crystal  space group  case  method  remark  result
rhombohedral NiO  R-3m  -0.75% [1-100] uniaxial strain  HSE06  doubtful  average electron effective mass 0.98 m_0
monoclinic Ti<sub>2</sub>CoAl<sub>4</sub>  Cm  -  HSE06  -  E<sub>form</sub> -0.23 eV/atom